Relaxed structures from a DFT study of As on Ga's site near the interface of Al2O3 on cation-terminated In0.5Ga0.5As(001)

They can include metastable forms and reference structures, such as a clean host or a free molecule. Learned potentials proposed many of the starting structures, and made any amorphous part.

A periodic cell (Al58As49Ga27H2In28O98, charge +2), relaxed in r2SCAN:
262
Lattice="11.849 0 0 0 11.7451 0 0.4268 0.5867 31.418" pbc="T T T"
In 0.471 0.124 0.042
In 6.532 5.629 0.006
Ga 9.104 3.143 0.096
O 7.891 10.608 0.135
Ga 2.658 3.321 0.232
In 11.451 6.598 0.268
In 6.143 0.068 0.455
Ga 2.912 9.173 0.846
Ga 8.985 9.282 0.842
As 4.393 4.745 1.513
As 7.66 1.817 1.657
As 10.266 4.716 1.662
As 7.54 7.468 1.739
As 1.691 1.667 1.821
As 1.56 7.469 1.828
As 10.563 10.791 1.88
As 4.431 10.63 1.999
In 0.059 3.219 3.102
In 5.933 3.269 3.061
Ga 9.033 0.374 3.209
Ga 3.118 6.085 3.176
Ga 8.89 6.075 3.229
In 6.002 8.958 3.265
In 0.095 9.12 3.298
Ga 3.022 0.349 3.381
As 1.705 4.629 4.62
As 7.648 10.537 4.603
As 4.476 1.799 4.71
As 10.322 1.846 4.715
As 7.534 4.621 4.69
As 4.34 7.594 4.734
As 10.307 7.575 4.658
As 1.706 10.544 4.789
In 6.054 0.238 6.097
In 11.911 0.316 6.133
Ga 3.049 3.212 6.137
In 0.107 6.124 6.073
In 5.975 6.119 6.142
Ga 8.968 9.075 6.094
Ga 8.934 3.231 6.181
Ga 3.037 9.078 6.227
As 7.596 1.707 7.644
As 1.686 1.751 7.618
As 4.388 4.663 7.634
As 10.351 4.702 7.613
As 1.641 7.581 7.638
As 7.59 7.624 7.583
As 10.32 10.543 7.585
As 4.446 10.566 7.633
Ga 8.929 6.147 9.024
Ga 3.054 0.281 9.063
Ga 9.035 0.284 9.062
In 5.989 3.19 9.083
In 11.922 3.203 9.079
Ga 3.015 6.115 9.069
In 5.968 9.014 9.076
In 11.911 9.111 9.06
As 7.635 4.674 10.509
As 4.374 7.557 10.548
As 1.676 10.542 10.518
As 7.589 10.538 10.542
As 4.4 1.728 10.561
As 10.345 1.73 10.576
As 1.643 4.694 10.556
As 10.344 7.574 10.59
In 11.963 0.255 12.011
Ga 3.015 3.218 11.991
Ga 8.985 3.239 12.009
In 6.045 6.127 11.962
Ga 2.979 9.022 11.956
As 8.939 9.06 12.033
In 6.01 0.309 12.071
In 11.962 6.088 12.161
As 4.356 10.482 13.345
As 4.472 4.649 13.435
As 1.63 1.805 13.498
As 7.605 1.831 13.47
As 10.302 10.499 13.502
As 10.338 4.621 13.585
As 1.66 7.65 13.572
As 7.592 7.601 13.553
Ga 3.042 11.981 14.75
Ga 8.927 0.367 14.93
Ga 3.148 6.134 14.861
In 5.924 9.186 14.948
In 5.969 3.199 15.033
Ga 9.075 6.11 15.114
In 11.698 8.866 15.106
In 11.758 3.025 15.157
As 1.537 10.625 16.144
As 1.966 4.411 16.2
As 4.576 1.345 16.301
As 7.463 10.754 16.317
As 4.469 7.557 16.444
As 7.685 4.537 16.503
As 10.447 1.296 16.604
As 10.374 7.389 16.781
Ga 2.834 9.09 17.494
Ga 8.784 9.117 17.503
Ga 3.187 2.73 17.631
In 6.488 6.443 17.776
Ga 8.972 2.688 17.96
In 1.636 5.797 18.238
O 1.531 7.878 18.199
In 6.135 0.361 18.313
O 7.373 8.189 18.385
In 1.112 11.769 18.45
O 1.712 2.051 18.635
O 7.862 1.48 18.936
O 4.361 3.378 18.927
H 9.674 3.651 18.95
O 2.825 10.285 18.965
O 8.726 10.196 19.136
O 3.368 6.036 19.525
O 4.38 0.766 19.601
Al 0.929 8.398 19.742
O 5.728 10.273 19.665
O 0.818 4.652 19.787
Al 4.64 4.851 19.799
O 6.069 5.896 19.777
Al 7.223 9.322 19.755
O 11.289 9.277 19.798
Al 1.202 2.942 20.091
Al 10.162 10.71 20.141
Al 4.061 10.846 20.137
O 11.755 11.692 20.102
Al 4.434 2.281 20.613
O 11.927 7.112 20.677
Al 8.048 1.509 20.755
O 11.508 2.532 20.809
O 2.341 8.394 20.846
O 6.32 2.257 20.905
O 9.624 0.555 21.1
O 2.653 2.951 21.1
Al 3.156 6.881 21.053
O 7.218 8.256 21.202
Al 0.504 5.55 21.271
O 4.785 4.068 21.379
Al 6.256 6.744 21.363
O 8.607 3.139 21.496
Al 10.909 8.455 21.461
O 9.548 9.7 21.519
Al 11.46 0.889 21.694
O 3.235 10.668 21.777
Al 10.334 3.321 21.93
Al 6.793 3.714 21.934
O 7.381 11.949 21.908
O 2.183 5.695 21.982
O 4.615 6.961 21.976
O 4.354 1.223 22.186
O 10.964 4.969 22.194
O 1.298 0.965 22.407
O 6.973 5.471 22.361
Al 2.182 9.312 22.405
Al 3.109 4.105 22.451
O 9.848 7.456 22.491
O 0.36 9.165 22.486
Al 6.032 1.104 22.633
Al 8.44 8.632 22.552
Al 9.012 11.492 22.808
Al 2.917 12.132 22.842
O 10.884 11.503 23.084
O 11.054 2.348 23.229
O 6.561 2.719 23.373
Al 10.28 6.072 23.486
O 1.625 3.796 23.595
O 2.885 8.117 23.565
O 4.191 4.772 23.711
O 8.531 10.015 23.736
Al 1.096 2.099 23.811
Al 3.82 6.578 23.845
Al 11.861 10.298 23.845
O 8.862 1.201 23.932
O 7.595 7.726 23.861
O 1.852 10.377 24.043
Al 7.271 6.025 24.067
O 8.964 5.21 24.237
O 6.203 0.477 24.385
O 2.838 1.333 24.368
O 11.769 6.398 24.41
Al 7.367 1.793 24.621
Al 1.197 5.147 24.731
O 5.313 6.836 24.732
Al 10.343 1.685 24.882
Al 2.432 8.993 25.054
Al 8.181 8.963 25.143
O 12.124 1.471 25.231
Al 5.075 4.629 25.249
O 2.645 5.988 25.241
O 11.048 9.582 25.227
O 6.826 4.797 25.255
O 6.372 9.564 25.422
O 9.491 7.589 25.557
Al 8.57 4.157 25.705
Al 11.422 7.802 25.7
O 10.27 3.375 25.759
Al 3.719 1.471 25.903
Al 5.422 8.174 25.909
Al 6.098 11.243 25.865
O 4.666 3.021 25.977
O 7.86 2.54 26.084
O 1.271 8.338 26.178
O 3.748 8.769 26.179
O 9.769 0.512 26.26
O 1.064 4.327 26.302
O 4.59 11.81 26.553
O 8.616 9.716 26.727
Al 10.305 10.525 26.705
Al 0.759 1.066 26.847
O 4.556 5.362 26.893
Al 2.647 5.122 27.026
O 11.169 6.585 27.038
O 2.414 1.503 27.135
Al 11.441 3.684 27.08
Al 9.403 6.664 27.058
O 6.612 7.476 27.078
O 12.111 11.191 27.057
O 6.964 12.071 27.211
O 8.764 5.045 27.255
Al 8.484 1.28 27.365
Al 2.621 8.12 27.57
Al 4.884 3.671 27.746
O 11.568 2.091 27.867
O 1.944 6.478 27.97
Al 5.629 6.336 28.114
Al 7.657 8.838 28.057
O 3.128 3.826 28.213
O 10.845 9.457 28.213
Al 12.135 6.224 28.439
O 4.197 7.581 28.367
Al 5.434 12.119 28.365
O 4.934 2.104 28.485
O 8.856 2.665 28.549
O 6.302 4.617 28.464
O 8.89 7.464 28.478
O 6.087 9.713 28.458
Al 12.227 10.433 28.617
Al 8.048 4.219 28.716
O 11.772 4.513 28.678
O 1.978 9.541 28.668
Al 3.101 1.966 28.768
O 9.25 12.043 28.807
Al 10.546 1.445 29.215
O 3.73 11.914 29.159
Al 5.204 8.567 29.426
Al 10.019 8.479 29.468
O 8.462 9.498 29.546
O 6.187 7.109 29.742
O 11.459 7.192 29.679
O 11.755 11.796 29.71
Al 3.035 10.479 29.755
Al 8.091 11.159 29.788
O 6.538 12.035 29.836
O 1.738 2.154 29.927
Al 0.645 3.554 30.016
O 8.337 4.75 30.436
O 10.902 2.696 30.572
O 4.179 9.375 30.579
H 4.14 3.274 30.691
O 1.487 4.67 31.075
O 10.478 8.807 31.195
O 2.136 10.777 31.239

A periodic cell (Al58As49Ga27H2In28O98), relaxed in r2SCAN:
262
Lattice="11.849 0 0 0 11.7451 0 0.4268 0.5867 31.418" pbc="T T T"
In 6.549 5.65 0.014
In 0.476 0.127 0.055
Ga 9.118 3.157 0.098
O 7.911 10.632 0.116
Ga 2.682 3.334 0.227
In 11.459 6.637 0.266
In 6.163 0.094 0.445
Ga 9.008 9.313 0.836
Ga 2.937 9.198 0.861
As 4.403 4.773 1.504
As 7.671 1.844 1.658
As 10.285 4.746 1.65
As 7.56 7.515 1.72
As 1.706 1.695 1.811
As 1.575 7.497 1.831
As 10.573 10.813 1.885
As 4.455 10.666 1.997
In 0.088 3.259 3.104
In 5.951 3.314 3.071
Ga 9.05 0.407 3.222
Ga 3.141 6.117 3.186
Ga 8.917 6.135 3.215
In 6.036 9.003 3.275
In 0.116 9.154 3.313
Ga 3.04 0.391 3.38
As 1.723 4.675 4.63
As 7.669 10.581 4.623
As 4.49 1.843 4.707
As 10.344 1.893 4.696
As 7.544 4.716 4.657
As 4.372 7.633 4.724
As 10.333 7.613 4.671
As 1.722 10.592 4.778
In 6.067 0.295 6.122
In 11.927 0.36 6.14
Ga 8.957 3.33 6.12
In 0.142 6.177 6.116
Ga 8.998 9.117 6.126
Ga 3.075 3.262 6.154
In 6.013 6.194 6.18
Ga 3.063 9.125 6.213
As 1.701 1.8 7.618
As 7.61 1.868 7.553
As 4.415 4.725 7.642
As 10.363 4.738 7.607
As 1.699 7.646 7.647
As 7.622 7.685 7.631
As 4.452 10.597 7.621
As 10.338 10.609 7.592
Ga 8.986 0.429 8.968
Ga 3.07 0.319 9.064
In 6.022 3.263 9.106
In 11.957 3.27 9.096
Ga 3.083 6.193 9.113
Ga 8.991 6.193 9.07
In 11.931 9.144 9.072
In 6.048 9.171 9.126
As 7.638 10.789 10.426
As 4.403 1.791 10.55
As 10.364 1.771 10.544
As 1.704 10.576 10.532
As 7.643 4.737 10.567
As 1.682 4.756 10.572
As 4.494 7.611 10.59
As 10.416 7.593 10.574
In 11.92 0.246 12.015
In 6.044 0.362 11.991
Ga 3.014 3.24 11.988
Ga 9.01 3.25 12.009
As 8.817 8.994 11.99
Ga 3.042 9.056 11.963
In 11.954 6.14 12.146
In 6.084 6.154 12.144
As 4.456 10.497 13.342
As 1.657 1.78 13.462
As 7.637 1.826 13.482
As 4.413 4.638 13.494
As 10.297 10.424 13.454
As 10.367 4.619 13.587
As 1.704 7.654 13.559
As 7.691 7.425 13.811
Ga 3.084 11.98 14.726
Ga 3.064 6.103 14.946
In 5.994 9.093 14.922
Ga 8.956 12.003 14.859
In 5.963 3.168 15.023
In 11.947 3.163 15.106
In 11.784 8.917 15.067
Ga 9.012 5.909 15.221
As 1.583 10.678 16.174
As 4.485 1.435 16.331
As 7.463 10.74 16.308
As 4.484 7.55 16.404
As 10.368 1.514 16.469
As 1.769 4.685 16.484
As 7.618 4.429 16.639
As 10.381 7.385 16.73
Ga 2.878 9.049 17.402
Ga 8.764 9.09 17.506
Ga 3.072 2.89 17.626
In 6.415 6.422 17.796
In 0.436 0.457 18.017
Ga 8.883 2.728 18.017
O 1.518 7.993 18.153
In 6.078 0.368 18.284
In 0.511 6.167 18.311
O 7.374 8.147 18.386
O 1.618 2.109 18.581
O 7.854 1.425 18.945
O 4.34 3.32 18.938
H 9.726 3.57 19.011
O 2.797 10.029 19.078
O 8.749 10.147 19.126
O 3.369 6.01 19.508
O 4.337 0.692 19.6
Al 1.353 8.974 19.59
O 5.722 10.233 19.662
O 0.739 4.615 19.77
Al 4.584 4.829 19.782
O 6.071 5.826 19.794
Al 7.221 9.284 19.755
O 11.503 9.33 19.833
O 11.667 11.758 19.95
Al 1.165 2.944 20.069
Al 10.198 10.637 20.127
Al 4.038 10.778 20.137
O 11.822 6.96 20.482
Al 4.391 2.237 20.575
Al 8.027 1.457 20.758
O 11.484 2.494 20.822
O 6.292 2.197 20.898
O 2.29 8.319 20.943
Al 3.116 6.808 20.993
O 9.594 0.484 21.122
O 2.616 2.921 21.085
O 7.213 8.206 21.195
Al 0.483 5.507 21.255
Al 11.024 8.337 21.34
O 4.769 4.017 21.371
Al 6.217 6.708 21.359
O 9.611 9.542 21.42
O 8.585 3.089 21.497
Al 11.444 0.838 21.633
O 3.211 10.613 21.795
Al 10.314 3.278 21.94
Al 6.73 3.683 21.906
O 7.36 11.914 21.926
O 2.148 5.655 21.995
O 4.569 6.924 21.983
O 4.323 1.193 22.173
O 10.979 4.902 22.231
O 1.27 0.914 22.385
Al 3.094 4.07 22.433
O 6.948 5.433 22.357
O 9.914 7.386 22.468
Al 8.514 8.551 22.496
O 0.361 9.05 22.521
Al 2.179 9.242 22.466
Al 6.003 1.082 22.613
Al 9.001 11.484 22.811
Al 2.893 12.097 22.819
O 10.884 11.438 23.036
O 11.031 2.312 23.248
O 6.539 2.693 23.359
Al 10.301 6.023 23.487
O 1.628 3.739 23.604
O 2.903 8.093 23.632
O 4.183 4.742 23.695
O 8.57 9.959 23.674
Al 1.064 2.052 23.789
Al 3.828 6.551 23.798
O 7.624 7.683 23.831
Al 11.83 10.22 23.818
O 8.852 1.165 23.948
Al 7.29 5.984 24.044
O 1.816 10.328 24.066
O 8.97 5.172 24.237
O 6.186 0.457 24.379
O 2.82 1.28 24.357
O 11.776 6.354 24.436
Al 7.348 1.774 24.605
Al 1.206 5.1 24.725
O 5.304 6.802 24.727
Al 10.334 1.67 24.894
Al 8.192 8.932 25.098
Al 2.424 8.974 25.095
O 12.113 1.444 25.232
Al 5.06 4.64 25.24
O 6.82 4.778 25.25
O 2.654 5.934 25.249
O 11.041 9.547 25.236
O 6.37 9.537 25.388
O 9.491 7.558 25.554
Al 8.557 4.135 25.709
Al 11.423 7.763 25.702
O 10.257 3.351 25.778
Al 3.714 1.453 25.881
Al 5.415 8.15 25.889
Al 6.095 11.216 25.853
O 4.649 3.017 25.964
O 7.848 2.515 26.072
O 1.265 8.307 26.212
O 3.748 8.748 26.216
O 9.768 0.49 26.264
O 1.056 4.297 26.306
O 4.59 11.794 26.541
O 8.607 9.694 26.695
Al 10.303 10.5 26.696
Al 0.759 1.043 26.841
O 4.555 5.353 26.903
Al 2.64 5.1 27.017
O 2.414 1.484 27.121
Al 11.438 3.661 27.086
Al 9.394 6.645 27.057
O 11.158 6.56 27.05
O 6.588 7.465 27.079
O 12.116 11.168 27.061
O 6.965 12.044 27.201
O 8.745 5.032 27.255
Al 8.48 1.266 27.361
Al 2.616 8.091 27.599
Al 4.88 3.657 27.735
O 11.567 2.065 27.867
O 1.936 6.446 27.982
Al 7.642 8.831 28.034
Al 5.618 6.326 28.127
O 3.125 3.804 28.205
O 10.832 9.449 28.208
Al 12.125 6.202 28.449
O 4.18 7.554 28.411
O 6.066 9.708 28.434
Al 5.431 12.095 28.351
O 4.935 2.084 28.468
O 8.831 2.654 28.543
O 6.291 4.606 28.476
O 8.878 7.459 28.467
Al 12.219 10.416 28.623
Al 8.037 4.211 28.722
O 11.764 4.491 28.682
O 1.968 9.519 28.692
Al 3.101 1.948 28.753
O 9.254 12.037 28.804
O 3.725 11.897 29.142
Al 10.56 1.421 29.223
Al 5.204 8.564 29.429
Al 10.004 8.475 29.459
O 8.442 9.495 29.526
O 6.204 7.116 29.739
O 11.442 7.181 29.678
O 11.758 11.777 29.718
Al 3.033 10.471 29.762
Al 8.09 11.158 29.78
O 6.533 12.023 29.826
O 1.74 2.135 29.914
Al 0.656 3.54 30.016
O 8.346 4.756 30.43
O 10.908 2.684 30.569
O 4.192 9.383 30.585
H 4.154 3.283 30.676
O 1.507 4.665 31.052
O 10.492 8.843 31.168
O 2.15 10.789 31.248

A periodic cell (Al58As49Ga27H2In28O98, charge -2), relaxed in r2SCAN:
262
Lattice="11.849 0 0 0 11.7451 0 0.4268 0.5867 31.418" pbc="T T T"
In 0.463 0.134 0.051
Ga 9.185 3.138 0.058
O 7.944 10.658 0.104
In 11.408 6.632 0.317
In 6.183 0.099 0.433
Ga 2.675 3.498 0.359
Ga 2.922 9.196 0.889
Ga 8.969 9.305 0.91
As 7.619 1.93 1.628
As 4.203 5.083 1.572
As 10.211 4.766 1.691
As 7.42 7.617 1.737
As 1.65 1.746 1.813
As 1.467 7.581 1.895
As 10.519 10.885 1.887
As 4.427 10.717 1.997
In 5.847 3.52 2.898
In 11.885 3.308 3.126
Ga 8.955 0.465 3.209
Ga 8.802 6.251 3.19
Ga 2.913 6.138 3.308
In 6.011 9.086 3.334
In 11.891 9.26 3.338
Ga 3.006 0.464 3.368
As 7.465 4.779 4.63
As 10.265 1.943 4.7
As 4.457 1.974 4.651
As 4.27 7.711 4.74
As 10.256 7.696 4.687
As 7.597 10.683 4.702
As 1.558 4.709 4.778
As 1.692 10.668 4.797
In 5.983 0.427 6.115
In 11.873 0.43 6.125
Ga 8.88 3.401 6.101
In 5.929 6.259 6.146
Ga 8.927 9.188 6.142
Ga 3.024 3.307 6.166
In 11.862 6.268 6.179
Ga 3.015 9.191 6.24
As 1.652 1.845 7.643
As 7.549 1.951 7.577
As 7.552 7.726 7.638
As 4.402 10.687 7.641
As 10.299 10.673 7.602
As 4.362 4.784 7.659
As 10.261 4.804 7.65
As 1.634 7.711 7.683
Ga 8.954 0.505 8.946
Ga 3.014 0.372 9.087
In 5.97 3.34 9.125
In 11.906 3.339 9.081
Ga 8.893 6.246 9.103
Ga 3.029 6.251 9.119
In 5.996 9.232 9.11
In 11.876 9.213 9.092
As 7.618 10.845 10.406
As 4.362 1.844 10.571
As 10.327 1.831 10.551
As 1.626 4.812 10.59
As 7.582 4.783 10.627
As 4.458 7.664 10.603
As 10.327 7.679 10.594
As 1.662 10.62 10.568
In 11.879 0.304 12.017
In 6.015 0.401 11.985
Ga 2.971 3.293 11.997
Ga 8.975 3.291 12.023
Ga 3.006 9.094 11.973
As 8.743 9.091 11.986
In 11.881 6.203 12.145
In 6.041 6.223 12.177
As 4.439 10.524 13.35
As 1.632 1.814 13.473
As 7.611 1.852 13.494
As 4.377 4.68 13.51
As 10.264 10.475 13.46
As 10.338 4.65 13.609
As 1.667 7.681 13.569
As 7.687 7.444 13.843
Ga 3.063 12.005 14.724
Ga 8.936 0.295 14.873
In 5.984 9.113 14.917
In 5.933 3.196 15.016
Ga 3.028 6.132 14.957
In 11.934 3.198 15.108
In 11.743 8.943 15.061
Ga 8.968 5.912 15.246
As 1.559 10.693 16.175
As 4.479 1.444 16.328
As 7.456 10.749 16.321
As 4.468 7.578 16.401
As 10.363 1.547 16.479
As 1.758 4.701 16.504
As 7.586 4.425 16.663
As 10.368 7.391 16.739
Ga 2.862 9.066 17.396
Ga 8.762 9.096 17.51
Ga 3.077 2.9 17.622
In 6.393 6.441 17.789
In 0.426 0.472 18.018
Ga 8.88 2.748 18.026
O 1.525 7.992 18.164
In 6.091 0.375 18.277
In 0.49 6.178 18.321
O 7.372 8.152 18.39
O 1.635 2.106 18.582
O 7.884 1.413 18.944
O 4.355 3.312 18.937
H 9.714 3.602 19.02
O 2.802 10.031 19.084
O 8.765 10.137 19.142
O 3.402 6.001 19.514
O 4.35 0.68 19.589
Al 1.373 8.97 19.603
O 5.73 10.217 19.681
O 0.769 4.609 19.774
Al 4.612 4.816 19.784
O 6.094 5.819 19.792
Al 7.232 9.28 19.767
O 11.522 9.315 19.85
O 11.692 11.742 19.954
Al 1.188 2.937 20.071
Al 10.221 10.624 20.136
Al 4.054 10.767 20.139
O 11.842 6.946 20.492
Al 4.412 2.222 20.567
Al 8.058 1.431 20.753
O 11.504 2.479 20.806
O 6.317 2.168 20.883
O 2.315 8.304 20.948
Al 3.147 6.795 21
O 9.623 0.462 21.123
O 2.642 2.909 21.085
O 7.239 8.188 21.197
Al 0.515 5.493 21.261
O 4.802 3.993 21.366
Al 6.243 6.689 21.362
Al 11.049 8.325 21.353
O 9.632 9.532 21.435
O 8.612 3.064 21.491
Al 11.467 0.83 21.647
O 3.238 10.588 21.8
Al 10.341 3.262 21.936
Al 6.752 3.652 21.898
O 7.385 11.871 21.899
O 2.18 5.64 21.998
O 4.599 6.909 21.989
O 4.351 1.164 22.153
O 11.014 4.881 22.232
O 6.976 5.402 22.339
O 1.305 0.891 22.375
Al 3.121 4.052 22.439
O 9.943 7.364 22.468
Al 8.537 8.522 22.502
O 0.388 9.025 22.532
Al 2.205 9.221 22.479
Al 6.03 1.042 22.592
Al 9.028 11.435 22.801
Al 2.925 12.075 22.816
O 10.913 11.403 23.036
O 11.068 2.262 23.216
O 6.566 2.649 23.339
Al 10.34 6.007 23.495
O 1.653 3.716 23.598
O 2.928 8.069 23.638
O 4.213 4.718 23.692
O 8.586 9.92 23.681
Al 1.108 2.022 23.787
Al 3.848 6.525 23.814
O 7.648 7.637 23.821
Al 11.858 10.194 23.837
O 8.879 1.128 23.916
Al 7.342 5.935 24.025
O 1.846 10.306 24.072
O 9.009 5.113 24.185
O 2.859 1.271 24.341
O 6.215 12.151 24.343
O 11.818 6.321 24.437
Al 7.373 1.725 24.584
Al 1.244 5.066 24.74
O 5.318 6.76 24.748
Al 10.373 1.608 24.869
Al 8.21 8.88 25.107
Al 2.455 8.952 25.109
O 12.152 1.368 25.203
O 6.863 4.736 25.22
O 11.068 9.502 25.24
Al 5.097 4.64 25.25
O 2.691 5.902 25.257
O 6.386 9.486 25.371
O 9.53 7.495 25.527
O 10.315 3.295 25.726
Al 8.614 4.078 25.657
Al 11.464 7.726 25.716
Al 6.107 11.167 25.822
Al 3.752 1.438 25.876
O 4.695 2.995 25.949
Al 5.434 8.108 25.918
O 7.893 2.467 26.037
O 1.298 8.274 26.212
O 3.775 8.724 26.223
O 9.8 12.161 26.213
O 1.097 4.251 26.304
O 4.606 11.754 26.497
O 8.627 9.633 26.694
Al 10.323 10.444 26.716
Al 0.796 0.989 26.827
O 4.604 5.321 26.924
Al 2.68 5.065 27.046
O 2.446 1.454 27.102
Al 11.468 3.617 27.077
O 11.202 6.541 27.067
Al 9.436 6.61 27.055
O 6.636 7.42 27.061
O 12.146 11.116 27.058
O 8.83 4.977 27.178
O 6.987 11.992 27.154
Al 8.523 1.172 27.312
Al 2.647 8.056 27.621
Al 4.943 3.613 27.735
O 11.604 2.015 27.827
O 1.955 6.41 27.991
Al 7.646 8.774 28.053
O 3.182 3.761 28.199
Al 5.694 6.284 28.154
O 10.849 9.412 28.224
Al 5.461 12.027 28.342
O 4.968 2.027 28.442
O 8.955 2.547 28.436
O 6.398 4.531 28.424
O 4.209 7.519 28.405
O 6.055 9.664 28.424
Al 12.144 6.169 28.491
O 8.908 7.427 28.453
Al 8.166 4.115 28.631
Al 0.39 10.382 28.637
Al 3.136 1.91 28.746
O 11.803 4.445 28.667
O 1.989 9.483 28.698
O 9.292 11.946 28.752
O 3.756 11.844 29.113
Al 10.564 1.396 29.181
Al 10.003 8.443 29.487
Al 5.227 8.507 29.464
O 8.437 9.456 29.526
O 6.255 7.08 29.716
O 11.463 7.175 29.702
O 11.774 11.752 29.701
Al 3.055 10.438 29.773
Al 8.127 11.125 29.783
O 6.571 11.993 29.799
O 1.779 2.103 29.891
Al 0.696 3.503 30.02
O 8.72 4.666 30.186
O 10.972 2.609 30.559
O 4.194 9.342 30.606
H 4.123 3.397 30.794
O 1.474 4.68 31.044
O 10.442 8.824 31.205
O 2.162 10.799 31.239
In 7.1 5.988 31.402
